Computed values

crystal  symmetry  functional  result
KBiZn4O7  P63mc  DFT (r2SCAN)  mean Bader charge on potassium atoms 0.87 e; mean Bader charge on bismuth atoms 2.59 e; mean Bader charge on zinc atoms 1.30 e; mean Bader charge on oxygen atoms -1.24 e
Sm2Ru3Si5  P4/mnc  DFT (r2SCAN)  mean Bader charge on samarium atoms 1.51 e; mean Bader charge on ruthenium atoms -0.96 e; mean Bader charge on silicon atoms -0.02 e